Simulation summary

When Ni$_3$Nb$_2$Mg (space group No. 123) (+1.6% (001) biaxial strain, out-of-plane dimension fixed) is calculated with HSEsol, the lowest optical phonon at the zone centre (negative if imaginary) is 92.45 cm⁻¹.
When TiGeN$_2$O (space group No. 9) is calculated with DFT (PBEsol), the lowest optical phonon at the zone centre (negative if imaginary) is 129.2 cm⁻¹.
When AlGa$_2$BP$_4$ (space group No. 156) ((10-10) biaxial strain, ε = -1.5%) is calculated with PET-MAD-S 1.6 (machine-learned potential), the lowest optical phonon at the zone centre (negative if imaginary) is 75.67 cm⁻¹.
When MoW$_4$Nb (space group No. 12) (+3% axial strain along [010] at fixed cross-section) is calculated with DFT (PBEsol), the lowest optical phonon at the zone centre (negative if imaginary) is 148.8 cm⁻¹.
We ran r2SCAN+D3(BJ) on SrBi2O4 (space group R-3m) and found that its lowest optical phonon at the zone centre (negative if imaginary) is 43.38 cm⁻¹.
When CuCaF$_6$ (space group No. 148) ((0001) biaxial strain, ε = -0.8%) is calculated with SevenNet-l3i5 (machine-learned potential), the lowest optical phonon at the zone centre (negative if imaginary) is 99.00 cm⁻¹.
When O (space group No. 136) (P = 1.5 GPa) is calculated with DFT-LDA, the lowest optical phonon at the zone centre (negative if imaginary) is -25.92 cm⁻¹.
When Pd7Zn (space group Fm-3m) is calculated with r2SCAN meta-GGA, the lowest optical phonon at the zone centre (negative if imaginary) is 81.54 cm⁻¹.
When CuNiRhHf (space group No. 47) ((001) biaxial strain, ε = +1.6%) is calculated with PET-OMat-S (machine-learned potential), the lowest optical phonon at the zone centre (negative if imaginary) is 130.4 cm⁻¹.
When RbZnP (space group P63/mmc) is calculated with DFT-LDA, the lowest optical phonon at the zone centre (negative if imaginary) is 58.37 cm⁻¹.
When SnAuPd$_4$ (space group No. 12) (+0.75% [001] uniaxial strain) is calculated with r2SCAN meta-GGA, the lowest optical phonon at the zone centre (negative if imaginary) is 93.65 cm⁻¹.
We ran HSE06 hybrid DFT on MoV2C2 (space group R-3m) and found that its lowest optical phonon at the zone centre (negative if imaginary) is 167.2 cm⁻¹.